[transition-state theory on RPBE with PBEsol's prefactor] single Rh adatom on the Rh_0.75Mo_0.25 surface alloy on Rh(111) (alloyed in the top layer only) (remark: not checked against measurements; the program warned about an electronic state; the added element's arrangement is assumed): rate per path of hopping in the easiest direction (25 °C) = 0.0088 s⁻¹, rate per path of hopping in the easiest direction (100 °C) = 7.0 s⁻¹, rate per path of hopping in the easiest direction (250 °C) = 14000 s⁻¹, rate per path of hopping in the easiest direction (400 °C) = 960000 s⁻¹
[DFT (PBEsol)] clean Si(001)-2×1, band of the bend of SiH bonded to two Cl and Ge (the lower in wavenumber of 2 such; one mode per cell) at the reacting site after the step SiH2Cl2(g) → SiHCl2* + H* (at the two atoms of one dimer (bare Ge and bare Ge)), 2.4 nm² cell (remark: not checked against measurements; the product may have lower forms): infrared intensity (per cell, field normal to the surface) = 76 km/mol
[B2GP-PLYP-D3(BJ)//ωB97X-D3(BJ)] gas-phase dissociation HfCl4(SMe2) → HfCl4 + Me2S (remark: not checked against measurements): bond dissociation energy at 0 K = 0.89 eV
[r2SCAN+rVV10] single B atom adsorbed on Mo(110) (remark: not checked against measurements): adsorption energy from the free atom (negative if bound) = -6.334 eV